DFT results

| Formula | Symmetry | Functional | Remark | Heat of formation [eV/atom] |
|---|---|---|---|---|
| TiPtAl | #194 | AM05 | doubtful: it includes the strain energy of another functional's geometry | -0.9 |